PdSc2 (Fd-3m) was studied in PBEsol, where its heat of formation equals -0.7 eV/atom. Within r²SCAN+D4, an As_{i}^0 center in Al3GaAs4 (Cm) (cell size N_atoms = 32) is found to have a net spin magnetic moment per cell of 1 μB and a highest spin magnetic moment among all atomic sites of 0.316 μB. A C_{S} center (site 2 of 3) in hafnium trisulphide (HfS3) (P21/m) (site fraction 1/24) was studied in r²SCAN+rVV10, where its cell length a equals 5.077 Å, its b equals 3.628 Å, its cell parameter along the c axis equals 8.964 Å, its ⟨d_NN⟩ at the dopant site equals 1.696 Å and its volumetric strain based on volume per atom equals 0.221 %. The (100) face of copper germanium sulphide (Cu2GeS3) (Imm2) (slab thickness = 9.4 Å) was studied in HSE06, where its E_vac − E_CBM equals 4.8 eV.